DFT-HSE06 predicts that a Hf-for-Ga substitution (Hf<sub>Ga</sub>) in cubic gallium aluminum phosphide (Ga<sub>3</sub>AlP<sub>4</sub>) (No. 215) (ordered alloy) (remark: this method missed its lab check on levels) has a zero-phonon line energy E<sub>ZPL</sub> for capture of a hole by the defect with charge 0 of 1.61 eV, a relaxation energy E<sub>rel</sub> (hole capture, initial charge 0) of 0.09 eV, a peak emission energy E<sub>em</sub> for hole capture at charge 0 (if radiative) of 1.52 eV and an emission linewidth at room temperature for hole capture by the 0 charge state of 0.16 eV.

DD-RSH-CAM predicts that a B-for-Sb substitution (B<sub>Sb</sub>) in tetragonal Al<sub>2</sub>SbAs (No. 115) (ordered alloy) (remark: not converged with the cell's size; may be too deep) has a zero-phonon energy for electron capture at a centre of charge -1 of 0.84 eV, a relaxation energy E<sub>rel</sub> (electron capture, initial charge -1) of 0.33 eV, a mean energy of the phonons coupled to electron capture by a center of charge -1 of 43 meV, a S (Huang–Rhys, lower bound) for e⁻ capture at q = -1 of 7.6, a classical activation energy for non-radiative electron capture by a centre of charge -1 of 0.20 eV and a photoluminescence peak energy for radiative recombination of a conduction-band electron with the defect in charge state -1 of 0.51 eV.

r2SCAN with HSE06 band edges gives interstitial Ru (Ru<sub>i</sub>) in bixbyite Dy<sub>2</sub>O<sub>3</sub> (remark: a lower state may be missing) a zero-phonon line energy E<sub>ZPL</sub> for capture of a hole by the defect with charge +1 of 3.60 eV, a relaxation energy E<sub>rel</sub> (hole capture, initial charge +1) of 1.39 eV, a mean phonon energy ħω for hole capture at q = +1 of 49 meV, a lower bound on the Huang–Rhys factor S for hole capture in charge state +1 of 28.1, a classical energy barrier for hole capture by multiphonon emission at charge +1 of 0.88 eV and an emission linewidth at room temperature for hole capture by the +1 charge state of 0.72 eV.

DD-RSH-CAM gives Pt on In's site in InAlP2 (P-4m2) a zero-phonon energy for electron capture at a centre of charge 0 of 1.26 eV, a relaxation energy E<sub>rel</sub> (electron capture, initial charge 0) of 0.20 eV, a mean energy of the phonons coupled to electron capture by a center of charge 0 of 37 meV, a S (Huang–Rhys, lower bound) for e⁻ capture at q = 0 of 5.3, a classical activation energy for non-radiative electron capture by a centre of charge 0 of 1.46 eV and a photoluminescence peak energy for radiative recombination of a conduction-band electron with the defect in charge state 0 of 1.07 eV.

r2SCAN with HSE06 band edges + a polaron self-interaction correction gives an Ag-for-Ga substitution (Ag<sub>Ga</sub>) in monoclinic gallium aluminum nitride (GaAl<sub>7</sub>N<sub>8</sub>) (No. 8) (ordered alloy) a zero-phonon energy for electron capture at a centre of charge -1 of 2.32 eV, a relaxation energy E<sub>rel</sub> (electron capture, initial charge -1) of 0.62 eV, a mean energy of the phonons coupled to electron capture by a center of charge -1 of 77 meV, a S (Huang–Rhys, lower bound) for e⁻ capture at q = -1 of 8.0, a classical activation energy for non-radiative electron capture by a centre of charge -1 of 1.17 eV and a spectral width of the emission at room temperature (e⁻ capture, initial q = -1) of 0.54 eV.

r2SCAN+rVV10 with HSE06 band edges predicts that a Ti-for-Bi substitution (Ti<sub>Bi</sub>) in rhombohedral Bi<sub>2</sub>Te<sub>3</sub> (No. 166) (remark: this method missed its lab check on levels) has a zero-phonon line energy E<sub>ZPL</sub> for capture of a hole by the defect with charge 0 of 0.52 eV, a relaxation energy E<sub>rel</sub> (hole capture, initial charge 0) of 0.13 eV and an emission linewidth at room temperature for hole capture by the 0 charge state of 0.19 eV.

DFT-HSE06 gives a C-for-Al substitution (C<sub>Al</sub>) in cubic indium aluminum phosphide (InAl<sub>3</sub>P<sub>4</sub>) (No. 215) (ordered alloy) (remark: a charge may not be stable; this method missed its lab check on levels) a zero-phonon line energy E<sub>ZPL</sub> for capture of a hole by the defect with charge 0 of 1.60 eV, a relaxation energy E<sub>rel</sub> (hole capture, initial charge 0) of 0.97 eV, a mean phonon energy ħω for hole capture at q = 0 of 19 meV, a lower bound on the Huang–Rhys factor S for hole capture in charge state 0 of 51.4, a classical energy barrier for hole capture by multiphonon emission at charge 0 of 0.10 eV and a peak emission energy E<sub>em</sub> for hole capture at charge 0 (if radiative) of 0.63 eV.

r2SCAN with HSE06 band edges + a polaron self-interaction correction gives a K-for-Al substitution (K<sub>Al</sub>) in cubic Al<sub>8</sub>SbAs<sub>7</sub> (No. 216) (ordered alloy, 16e Wyckoff site, 4-fold As coordination, average bond length 2.48 Å) a zero-phonon energy for electron capture at a centre of charge -1 of 0.33 eV, a relaxation energy E<sub>rel</sub> (electron capture, initial charge -1) of 0.20 eV, a mean energy of the phonons coupled to electron capture by a center of charge -1 of 34 meV, a S (Huang–Rhys, lower bound) for e⁻ capture at q = -1 of 5.9 and a classical activation energy for non-radiative electron capture by a centre of charge -1 of 0.02 eV.

DD-RSH-CAM gives a Ta-for-Al substitution (Ta<sub>Al</sub>) in cubic Al<sub>4</sub>Sb<sub>3</sub>As (No. 215) (ordered alloy) a zero-phonon energy for electron capture at a centre of charge +1 of 1.03 eV, a relaxation energy E<sub>rel</sub> (electron capture, initial charge +1) of 0.08 eV, a photoluminescence peak energy for radiative recombination of a conduction-band electron with the defect in charge state +1 of 0.95 eV and a spectral width of the emission at room temperature (e⁻ capture, initial q = +1) of 0.16 eV.

DFT-HSE06 gives Ba on Zn's site in Zn2SnO4 (P4122) (on the 4c site with 4 O neighbours at a mean 1.99 Å) (remark: a charge may not be stable) a zero-phonon energy for electron capture at a centre of charge +1 of 3.12 eV, a relaxation energy E<sub>rel</sub> (electron capture, initial charge +1) of 0.64 eV, a mean energy of the phonons coupled to electron capture by a center of charge +1 of 64 meV, a S (Huang–Rhys, lower bound) for e⁻ capture at q = +1 of 10.1, a classical activation energy for non-radiative electron capture by a centre of charge +1 of 2.38 eV and a photoluminescence peak energy for radiative recombination of a conduction-band electron with the defect in charge state +1 of 2.48 eV.

DFT-HSE06 gives a Re-for-Al substitution (Re<sub>Al</sub>) in cubic indium aluminum arsenide (In<sub>3</sub>AlAs<sub>4</sub>) (No. 215) (ordered alloy) a zero-phonon line energy E<sub>ZPL</sub> for capture of a hole by the defect with charge 0 of 0.54 eV, a relaxation energy E<sub>rel</sub> (hole capture, initial charge 0) of 0.08 eV, a peak emission energy E<sub>em</sub> for hole capture at charge 0 (if radiative) of 0.47 eV and an emission linewidth at room temperature for hole capture by the 0 charge state of 0.15 eV.

DFT-HSE06 predicts that a Cr-for-Zn substitution (Cr<sub>Zn</sub>) in zinc-blende ZnS (remark: this method missed its lab check on levels) has a zero-phonon energy for electron capture at a centre of charge +1 of 2.49 eV, a relaxation energy E<sub>rel</sub> (electron capture, initial charge +1) of 0.45 eV, a mean energy of the phonons coupled to electron capture by a center of charge +1 of 36 meV, a S (Huang–Rhys, lower bound) for e⁻ capture at q = +1 of 12.7, a classical activation energy for non-radiative electron capture by a centre of charge +1 of 2.27 eV and a photoluminescence peak energy for radiative recombination of a conduction-band electron with the defect in charge state +1 of 2.03 eV.

DD-RSH-CAM gives a Be-for-Li substitution (Be<sub>Li</sub>) in ferroelectric LiTaO<sub>3</sub> (No. 161) (remark: this method missed its lab check on levels) a zero-phonon line energy E<sub>ZPL</sub> for capture of a hole by the defect with charge 0 of 5.96 eV, a relaxation energy E<sub>rel</sub> (hole capture, initial charge 0) of 0.81 eV, a mean phonon energy ħω for hole capture at q = 0 of 93 meV, a lower bound on the Huang–Rhys factor S for hole capture in charge state 0 of 8.7, a classical energy barrier for hole capture by multiphonon emission at charge 0 of 8.13 eV and a peak emission energy E<sub>em</sub> for hole capture at charge 0 (if radiative) of 5.15 eV.

DD-RSH-CAM gives an O-for-P substitution (O<sub>P</sub>) in cubic gallium aluminum phosphide (GaAl<sub>3</sub>P<sub>4</sub>) (No. 215) (ordered alloy) (remark: a charge may not be stable; this method missed its lab check on levels) a zero-phonon line energy E<sub>ZPL</sub> for capture of a hole by the defect with charge 0 of 1.72 eV, a relaxation energy E<sub>rel</sub> (hole capture, initial charge 0) of 0.54 eV, a mean phonon energy ħω for hole capture at q = 0 of 33 meV, a lower bound on the Huang–Rhys factor S for hole capture in charge state 0 of 16.5, a classical energy barrier for hole capture by multiphonon emission at charge 0 of 0.65 eV and a peak emission energy E<sub>em</sub> for hole capture at charge 0 (if radiative) of 1.19 eV.

r2SCAN with HSE06 band edges gives a Pt-for-Si substitution (Pt<sub>Si</sub>) in zircon (ZrSiO<sub>4</sub>) a zero-phonon energy for electron capture at a centre of charge 0 of 3.30 eV, a relaxation energy E<sub>rel</sub> (electron capture, initial charge 0) of 1.46 eV, a mean energy of the phonons coupled to electron capture by a center of charge 0 of 56 meV, a S (Huang–Rhys, lower bound) for e⁻ capture at q = 0 of 26.2, a classical activation energy for non-radiative electron capture by a centre of charge 0 of 0.58 eV and a spectral width of the emission at room temperature (e⁻ capture, initial q = 0) of 0.75 eV.

r2SCAN with HSE06 band edges + a polaron self-interaction correction gives a Sc-for-Zn substitution (Sc<sub>Zn</sub>) in cubic magnesium zinc selenide (MgZn<sub>7</sub>Se<sub>8</sub>) (No. 216) (chemically ordered alloy, 4b site, 4 Se neighbors, mean bond length 2.47 Å) (remark: this method missed its lab check on levels) a zero-phonon line energy E<sub>ZPL</sub> for capture of a hole by the defect with charge 0 of 2.30 eV, a relaxation energy E<sub>rel</sub> (hole capture, initial charge 0) of 0.28 eV, a mean phonon energy ħω for hole capture at q = 0 of 24 meV, a lower bound on the Huang–Rhys factor S for hole capture in charge state 0 of 11.5, a classical energy barrier for hole capture by multiphonon emission at charge 0 of 3.68 eV and an emission linewidth at room temperature for hole capture by the 0 charge state of 0.29 eV.

DD-RSH-CAM predicts that a Cr-for-C substitution (Cr<sub>C</sub>) in orthorhombic Si<sub>2</sub>CN<sub>4</sub> (No. 41) (remark: this method missed its lab check on levels) has a zero-phonon line energy E<sub>ZPL</sub> for capture of a hole by the defect with charge -1 of 3.94 eV, a relaxation energy E<sub>rel</sub> (hole capture, initial charge -1) of 0.73 eV, a mean phonon energy ħω for hole capture at q = -1 of 94 meV, a lower bound on the Huang–Rhys factor S for hole capture in charge state -1 of 7.8, a classical energy barrier for hole capture by multiphonon emission at charge -1 of 3.52 eV and a peak emission energy E<sub>em</sub> for hole capture at charge -1 (if radiative) of 3.21 eV.

r2SCAN+rVV10 with HSE06 band edges predicts that a Ge-for-Te substitution (Ge<sub>Te</sub>) in zinc-blende CdTe (No. 216) (remark: may be too deep) has a zero-phonon energy for electron capture at a centre of charge +2 of 1.18 eV.

r2SCAN with HSE06 band edges gives an Au-for-Hf substitution (Au<sub>Hf</sub>) in zircon-type HfSiO<sub>4</sub> a zero-phonon energy for electron capture at a centre of charge -1 of 4.35 eV, a relaxation energy E<sub>rel</sub> (electron capture, initial charge -1) of 1.04 eV, a mean energy of the phonons coupled to electron capture by a center of charge -1 of 87 meV, a S (Huang–Rhys, lower bound) for e⁻ capture at q = -1 of 11.9, a classical activation energy for non-radiative electron capture by a centre of charge -1 of 2.65 eV and a spectral width of the emission at room temperature (e⁻ capture, initial q = -1) of 0.73 eV.

DFT-HSE06 gives an Er dopant on a Ge site in rutile GeO2 (remark: not checked against measurements) a zero-phonon energy for electron capture at a centre of charge 0 of 3.46 eV, a relaxation energy E<sub>rel</sub> (electron capture, initial charge 0) of 1.31 eV, a mean energy of the phonons coupled to electron capture by a center of charge 0 of 59 meV, a S (Huang–Rhys, lower bound) for e⁻ capture at q = 0 of 22.3, a classical activation energy for non-radiative electron capture by a centre of charge 0 of 0.89 eV and a photoluminescence peak energy for radiative recombination of a conduction-band electron with the defect in charge state 0 of 2.15 eV.

r2SCAN with HSE06 band edges gives Ag on Nb's site in B-Nb2O5 (C2/c) a zero-phonon line energy E<sub>ZPL</sub> for capture of a hole by the defect with charge -3 of 2.09 eV, a relaxation energy E<sub>rel</sub> (hole capture, initial charge -3) of 0.67 eV, a mean phonon energy ħω for hole capture at q = -3 of 69 meV, a lower bound on the Huang–Rhys factor S for hole capture in charge state -3 of 9.7, a classical energy barrier for hole capture by multiphonon emission at charge -3 of 0.75 eV and an emission linewidth at room temperature for hole capture by the -3 charge state of 0.54 eV.

DD-RSH-CAM gives Br on Sb's site in zinc-blende GaSb (F-43m) (remark: an unsure finite-size correction) a zero-phonon line energy E<sub>ZPL</sub> for capture of a hole by the defect with charge +1 of 0.52 eV, a relaxation energy E<sub>rel</sub> (hole capture, initial charge +1) of 0.13 eV, a mean phonon energy ħω for hole capture at q = +1 of 19 meV, a lower bound on the Huang–Rhys factor S for hole capture in charge state +1 of 7.2, a classical energy barrier for hole capture by multiphonon emission at charge +1 of 0.28 eV and a peak emission energy E<sub>em</sub> for hole capture at charge +1 (if radiative) of 0.38 eV.

DD-RSH-CAM gives interstitial C (C<sub>i</sub>) in cubic magnesium cadmium telluride (Mg<sub>3</sub>CdTe<sub>4</sub>) (No. 215) (ordered alloy) (remark: a lower state may be missing; this method missed its lab check on levels) a zero-phonon energy for electron capture at a centre of charge +1 of 2.12 eV and a relaxation energy E<sub>rel</sub> (electron capture, initial charge +1) of 1.80 eV.